First-principles data

According to MS2, AuLaO2 in R-3m has a computed electronic band gap of 2.59 eV. According to HISS, Ga₂Al₄P₃N₃ in P3m1, no. 156 has a computed E_g^dir of 0.765 eV. According to PBEsol, LaLu3N2Se2F2 in Cm has a polycrystalline longitudinal elastic wave velocity v_l of 3.873 km s⁻¹, an isotropic aggregate V_S of 2.128 km s⁻¹ and a Debye temperature (elastic) of 267.2 K. At the PBE0 level, Ca₂CdI₆ (calcium cadmium iodide) in P3̄1m, no. 162 shows a computed electronic band gap of 4.27 eV.